LAK on r2SCAN geometries predicts that an O atom (bonded to 1 In, 1 Ga and 1 Zn; 3.47 Å from the defect) at an O vacancy holding two H (charge +2; as one H on metal and a hydroxyl; the missing O was bonded to 3 In; nearest metals In at 1.8 Å, In at 2.3 Å, In at 2.3 Å, In at 3.2 Å and In at 3.6 Å) in amorphous 10:1:1 indium-gallium-zinc oxide (remark: such values missed their lab check; a learned potential made the glass) has a ¹⁷O quadrupole coupling C_Q (eQV_zz/h) of 4.85 MHz.

r2SCAN+rVV10 predicts that vacancy-compensated Lu-doped Pca2₁ Hf0.5Zr0.5O2, Lu on 6.25% of cation sites and vacancies on 1.56% of O sites ((111) film, biaxial strain ε = -2%, one quasi-random cation arrangement in a Hf15Zr15Lu2O63 cell) has a unit-cell volume per cation site of 33.01 Å^3, an average anion off-centring along the polar direction, relative to the fluorite sites of 0.281 Å and a (σxx + σyy)/2 with z along the plane normal, tensile positive of -8.1 GPa.

r2SCAN ΔSCF predicts that the nearest metal to an H on metal at an O vacancy holding two H (charge +2) in amorphous InGaZnO4 quenched at 3 K/ps (remark: not checked against measurements; a learned potential made the glass; without the cell's charged background, about 0.2 eV higher per unit of positive charge; some sites include a lasting rearrangement of the glass) has a site-averaged Ga 2p CLS (5 Ga sites, site BE minus mean Ga BE in the defect-free film) of 0.22 eV, a Ga 2p XPS binding-energy shift from the element's average in the defect-free film (lowest of 5 sites occupied by Ga) of -0.05 eV and a Ga 2p core-level binding energy shift relative to the Ga average in the defect-free film (maximum over 5 sites where the atom is Ga) of 0.45 eV.

rev-vdW-DF2//r2SCAN+rVV10 gives the reaction GeH4(g) + Cl* → H* + GeH3Cl(g) (exchange with a surface group; the two bonds swap partners) at a surface Si atom on Cl-covered Si(001)-2×1, strained by +3.0% in its plane (2.51 nm² cell) (remark: not checked against measurements) a reactant adsorption energy (negative if bound) of -0.11 eV, a net reaction energy including product desorption, from separated reactants to separated products of 0.27 eV, a pre-desorption reaction energy, from separated reactants to adsorbed products of 0.11 eV and a product desorption energy of 0.15 eV.